First-principles data

Crystal & Space group & System & Theory & Result \\
\hline
GeSi$_{11}$ & P3m1 & - & r²SCAN+SOC & effective mass of electrons 0.27 m_e \\
lanthanum aluminum tantalum sulfide (LaAlTa$_{2}$S$_{8}$) & Cm & -2% isotropic strain within the (001) plane & GGA-PBE & first-shell La bond distance (max.) 3.075 angstrom; ε$_{⊥}$ (normal to the (001) plane) 1.909 % \\